Simulation summary

At the r²SCAN+rVV10 level, the reaction [C5H9O2]* + MoO2Cl2 → Cl* + [C5H9O2]MoO2Cl at a full inhibitor layer of pivalic acid (bound by tBuCOOH + OH* → C5H9O2* + H2O; 2.8 per nm²), less one molecule per cell, on a-SiO2 (4.1 OH/nm²) (supercell area of 1.45 nm²) (remark: one patch of a glass that a learned potential made; the slab has a lower form) shows a Bader charge of the reacting Si atom at the transition state of 3.28 e, a Bader charge of the reacting O atom at the transition state of -1.23 e, a Bader charge of the reacting Mo atom at the transition state of 2.62 e and a Bader charge of the reacting Cl atom at the transition state of -0.71 e.